Calculations on As₄S₃ in Pnma with HSE06+D3 yield a net magnetic moment μ of 0.0 μB/atom.